Calculated properties

* trigonal TaSi₄C₅ (space group P3m1), substitutional titanium on the tantalum site (Ti_{Ta}), on 1 of 4 sublattice sites: DFT (PBEsol) electronic density of states near the Fermi level (within about 0.4 eV) 0.190 states/eV per atom, spin polarisation near the Fermi level 4.74 %, total spin moment per cell 1.02 μB, maximum local spin moment 0.201 μB